Formula & Symmetry & Method & ΔH$_{mix}$ relative to Sb$_2$SeTe$_2$ (R$\bar{3}$m) and Bi$_2$SeTe$_2$ (R$\bar{3}$m) [meV atom⁻¹] \\
\hline
Bi1 Sb3 Se2 Te4 & Pm & HSE06+D3 & 1.895 \\